{"compound": "Ge5 Sn1 (010)", "space_group": "P2_1/m, No. 11", "system": "4.1 Å film, hydrogen-capped", "method": "SevenNet-0 (machine-learned potential)", "γ (relative to bulk and molecular H2) [J/m2]": 0.074}
{"compound": "Ge4 Si1 Sn1 (100)", "space_group": "I-4m2, No. 119", "system": "8.2 Å film, hydrogen-capped", "method": "DFT (PBEsol)", "γ (relative to bulk and molecular H2) [J/m2]": 0.332}
{"compound": "SiGe", "space_group": "Pnnm", "system": "(010) surface, 11.8 Å film, hydrogen-capped", "method": "DFT (PBEsol)", "γ (relative to bulk and molecular H2) [J/m2]": 0.255}
{"compound": "germanium (101)", "space_group": "P4_2/mnm, No. 136", "system": "9.7 Å film, hydrogen-capped", "method": "rev-vdW-DF2", "remark": "doubtful: it includes the strain energy of another functional's geometry", "γ (relative to bulk and molecular H2) [J/m2]": 0.426}
{"compound": "Ge2 Sn1 (110)", "space_group": "Imma, No. 74", "system": "4.0 Å film, hydrogen-capped", "method": "PET-OMat-S (machine-learned potential)", "γ (relative to bulk and molecular H2) [J/m2]": 0.300}
{"compound": "Ge1 Sn1 (10-11)", "space_group": "P6_3/mmc, No. 194", "system": "10.9 Å film, hydrogen-capped", "method": "r2SCAN+SOC", "remark": "doubtful: it includes the strain energy of another functional's geometry", "γ (relative to bulk and molecular H2) [J/m2]": 0.418}
{"compound": "GeSi5", "space_group": "R32", "system": "(0001) surface, 12.7 Å film, hydrogen-capped", "method": "DFT-LDA", "γ (relative to bulk and molecular H2) [J/m2]": 0.041}
{"compound": "Ge3 Sn1 (001)", "space_group": "Cmcm, No. 63", "system": "8.3 Å film, hydrogen-capped", "method": "MACE-MPA-0 (machine-learned potential)", "γ (relative to bulk and molecular H2) [J/m2]": 0.339}
{"compound": "alpha-Sn", "space_group": "Fd-3m", "system": "(311) surface, 9.9 Å film, hydrogen-capped", "method": "PBEsol+D3(BJ)", "remark": "doubtful: it includes the strain energy of another functional's geometry", "γ (relative to bulk and molecular H2) [J/m2]": 0.724}
{"compound": "Sn2GeSi", "space_group": "Ama2", "system": "(100) surface, 8.5 Å film, hydrogen-capped", "method": "SG4", "remark": "doubtful: it includes the strain energy of another functional's geometry", "γ (relative to bulk and molecular H2) [J/m2]": 0.255}
{"compound": "Ge2 Si1 Sn3 (010)", "space_group": "Cm, No. 8", "system": "4.3 Å film, hydrogen-capped", "method": "DFT (PBEsol)", "γ (relative to bulk and molecular H2) [J/m2]": 0.370}
{"compound": "Ge1 Si2 Sn1 (010)", "space_group": "Fmm2, No. 42", "system": "9.7 Å film, hydrogen-capped", "method": "PET-OMAD-S (machine-learned potential)", "γ (relative to bulk and molecular H2) [J/m2]": 0.243}
{"compound": "SnGeSi4", "space_group": "I-4m2", "system": "(100) surface, 6.0 Å film, hydrogen-capped", "method": "r2SCAN meta-GGA", "γ (relative to bulk and molecular H2) [J/m2]": 0.196}
{"compound": "hexagonal diamond elemental silicon (10-11)", "space_group": "P6_3/mmc, No. 194", "system": "13.2 Å film, hydrogen-capped", "method": "r2SCAN meta-GGA", "γ (relative to bulk and molecular H2) [J/m2]": 0.321}
{"compound": "Ge2 Si1 (100)", "space_group": "Cmc2_1, No. 36", "system": "11.8 Å film, hydrogen-capped", "method": "MACE-MPA-0 (machine-learned potential)", "γ (relative to bulk and molecular H2) [J/m2]": 0.181}
{"compound": "C1 Ge4 Sn1 (100)", "space_group": "I-4m2, No. 119", "system": "3.8 Å film, hydrogen-capped", "method": "PBEsol+D3(BJ)", "remark": "doubtful: it includes the strain energy of another functional's geometry", "γ (relative to bulk and molecular H2) [J/m2]": 0.187}